{"compound": "Y2GeSiO7", "space_group": "Cm", "system": "+1% biaxial strain in the (010) plane", "method": "GGA-PBE", "CBM effective mass [m₀]": 0.48}
{"compound": "SnGe3O4", "space_group": "Pm", "method": "rev-vdW-DF2", "CBM effective mass [m₀]": 0.59}
{"compound": "tetragonal SrCaTi₂O₆", "space_group": "P4/mmm", "method": "LDA", "CBM effective mass [m₀]": 0.51}
{"compound": "tetragonal ordered Cs₀.₅K₀.₅F", "space_group": "P4/mmm", "method": "LDA", "CBM effective mass [m₀]": 0.48}
{"compound": "trigonal Ca₂Bi₂Se₅", "space_group": "P-3m1", "method": "LDA (VWN)", "CBM effective mass [m₀]": 0.18}
{"compound": "2H-tungsten diselenide", "system": "+1.5% biaxial strain in the (0001) plane, other dimensions held", "method": "rev-vdW-DF2", "CBM effective mass [m₀]": 0.53}
{"compound": "ZrSi2O6", "space_group": "C222", "method": "GGA-PBEsol", "CBM effective mass [m₀]": 0.62}
{"compound": "BaCaTi2O6", "space_group": "Fm-3m", "system": "+1.5% biaxial strain in the (111) plane", "method": "optB88-vdW", "remark": "doubtful: the result may have an error that comes from the set-up or the analysis", "CBM effective mass [m₀]": 0.58}
{"compound": "orthorhombic K₂NaGaP₂", "space_group": "Ibam", "method": "revPBE", "CBM effective mass [m₀]": 0.19}
{"compound": "trigonal SnZnSSe", "space_group": "P3m1", "method": "vdW-DF2", "CBM effective mass [m₀]": 0.41}
{"compound": "tetragonal ordered Sc₀.₅Al₀.₅N", "space_group": "P4/mmm", "method": "r²SCAN", "CBM effective mass [m₀]": 0.28}
{"compound": "tetragonal Ba₃ZnP₂S", "space_group": "P4/mmm", "method": "GGA-PBE", "CBM effective mass [m₀]": 0.43}
{"compound": "AgNbCl₆", "system": "nanosheet, on the lattice of NaNbCl6", "method": "GGA-PBEsol", "CBM effective mass [m₀]": 1.84}
{"compound": "Sn3GeS4", "space_group": "Cm", "method": "LDA", "CBM effective mass [m₀]": 0.29}
{"compound": "monoclinic Ge₂Bi₂S₅", "space_group": "Cm", "method": "GGA-PBEsol", "CBM effective mass [m₀]": 0.20}
{"compound": "monoclinic titanium orthosilicate (TiSiO₄)", "space_group": "C2/m", "system": "+3% uniaxial strain along [010], other dimensions held", "method": "GGA-PBEsol", "CBM effective mass [m₀]": 1.26}